DFT results

K2Se4SnZr (No. 10), neutral selenium self-interstitial (Se_i), 32-atom cell, chemical potentials of the pure elements by LDA (remark: doubtful: it includes the strain energy of another functional's geometry) => energy of formation 0.6 eV
CVZr2 (No. 194), (11-20) facet, 6.4 Å slab by PBEsol => calculated electronic band gap 0.0 eV
Mg2Pt3Zr (No. 123) by LAK => density of electronic states g(E) within roughly 0.4 eV on either side of the Fermi level 0.473 states/eV per atom
HfN2Nb (No. 57), (010) facet, 10.5 Å slab by HSE06 (remark: doubtful: it includes the strain energy of another functional's geometry) => surface energy per unit area 2.1 J m-2
Hg4Se2Te3Zn (No. 160), (11-20) facet, 6.6 Å slab by PBEsol => CBM depth below vacuum 4.2 eV
PbCdSn2Te4 (P2/m), neutral Cd vacancy, 32-atom cell by HSE06 => calculated occupied-unoccupied gap 0.000 eV
CeKS4Si (No. 4) by PBEsol => highest spin magnetic moment among all atomic sites 0.955 μ_B
Ir4Ru (No. 87), (100) facet, 12.1 Å slab by r²SCAN => work function Φ 5.1 eV
CaZnSn (F-43m), (110) surface, 9.3 Å film by HSE06 (remark: doubtful: it includes the strain energy of another functional's geometry) => surface energy per unit area 0.7 J m-2
Ag3O4P (No. 2) by Hartree-Fock => calculated maximum gap around the Fermi energy 10.09 eV, calculated occupied-unoccupied gap 10.09 eV
A-type Gd2O3, (0001) facet, 11.7 Å slab by r²SCAN => E_vac − E_VBM 6.1 eV
Ge2NSc2Ti2 (No. 139), (100) facet, 8.0 Å slab by PBEsol => surface energy per unit area 1.8 J m-2
FeNb14Pt (No. 123), neutral vacancy on the niobium sublattice (V_Nb) (site 3 of 5), 32-atom supercell by PBEsol => density of electronic states g(E) within roughly 0.4 eV on either side of the Fermi level 0.854 states/eV per atom
AsGa2Ti6 (No. 189), (10-10) facet, 12.1 Å slab by AM05 => density of electronic states g(E) within roughly 0.2 eV on either side of the Fermi level 1.138 states/eV per atom
Al3Au2Hf2RhZr (No. 38), substitutional titanium on the zirconium site (Ti_Zr), 1/4 substitution by HSE06 (remark: doubtful: it includes the strain energy of another functional's geometry) => substitution energy E_sub 0.7 eV
SrMgAg (P4/nmm), (100) surface, 11.3 Å film by TM => work function Φ 3.1 eV
Ac2CoO6Sn (No. 12), substitutional copper on the cobalt site (Cu_Co), 1/4 substitution by HSE06 (remark: not the ground state; doubtful) => calculated maximum gap around the Fermi energy 2.788 eV
Hg2MgTe4Zn (No. 160), substitutional bismuth on the tellurium site (Bi_Te) (next to 3 Hg and 1 Zn), 1/16 substitution by LDA (remark: doubtful: the moment doesn't fit the electron count, so bands are partly filled on this k-mesh) => net magnetic moment of the simulation cell (spin only) 0.561 μ_B, highest spin magnetic moment among all atomic sites 0.172 μ_B
Ga7N4P3 (No. 8), substitutional carbon on the nitrogen site (C_N) (site 2 of 4), 1/12 substitution by HSE06 (remark: doubtful: the cell isn't fully relaxed) => calculated occupied-unoccupied gap 0.000 eV
F3InMn (No. 40), (100) facet, 8.1 Å slab by PBEsol (remark: not the ground state; doubtful: the result may have an error that comes from the set-up or the analysis) => highest spin magnetic moment among all atomic sites 4.183 μ_B
AgC4NH3I (P-1), Al substituting for C (site 3 of 4), 1 in 16 by r2SCAN+D3(BJ) => net magnetic moment of the simulation cell (spin only) 1 μ_B, highest spin magnetic moment among all atomic sites 0.209 μ_B
CdPb2SeTe2 (No. 156), (11-20) facet, 4.4 Å slab by HSE06 => calculated electronic band gap 1.8 eV
arsenopyrite-type RhP2 (P21/c), (100) surface, 10.6 Å film by rSCAN => CBM depth below vacuum 5.3 eV
CSi2 (No. 141) by r²SCAN => calculated electronic band gap 0.0 eV
Y2PdGa7 (P-4m2), neutral Ga-on-Y antisite, 30-atom cell by PBEsol => density of electronic states g(E) within roughly 0.4 eV on either side of the Fermi level 0.305 states/eV per atom
Cl2Co2O4Sr3 (No. 139) by HSE06 => total magnetic moment per atom 0.5 μ_B/atom
B2DyRu3 (No. 191) by SOGGA => density of electronic states g(E) within roughly 0.4 eV on either side of the Fermi level 1.387 states/eV per atom, spin polarization around the Fermi energy -53.59 %, highest spin magnetic moment among all atomic sites 4.767 μ_B
CaO6Sr5 (No. 12), (010) facet, 16.1 Å slab by MACE-MPA-0 (machine-learned potential) => surface energy per unit area 1.1 J m-2
IrY8Zn2 (No. 12), (110) facet, 9.6 Å slab by PBEsol => calculated electronic band gap 0.0 eV
GePtTe (No. 198), (001) facet, 12.5 Å slab by HSE06 => calculated minimum direct energy gap 0.379 eV
B2Fe2NbTa (No. 38), neutral vacancy on the tantalum sublattice (V_Ta), 30-atom supercell by PBEsol => density of electronic states g(E) within roughly 0.4 eV on either side of the Fermi level 0.513 states/eV per atom, spin polarization around the Fermi energy -8.77 %, net magnetic moment of the simulation cell (spin only) 19.58 μ_B, highest spin magnetic moment among all atomic sites 2.265 μ_B
Ni3InSnSe2 (R-3m), neutral Sn-on-Ni antisite, 28-atom cell, from the pure elements by PBEsol => energy of formation 2.4 eV